First-principles data

[PET-OMat-S+D3(BJ) (machine-learned potential)] hexagonal LaCl3, (0001) surface plane, t_film = 6.6 Å: E_surf = 0.5 J/m2
[PBE] NbTaSe3 (P2_1/m, No. 11), (010) surface plane, t_film = 6.9 Å: E_surf = 0.7 J/m2
[PET-OMAD-S (machine-learned potential)] CdNa (Pmmn, No. 59), (010) surface plane, t_film = 5.2 Å: E_surf = 0.3 J/m2
[PBEsol] MoP4 (C2/c), (001) surface, 8.1 Å film: E_surf = 1.2 J/m2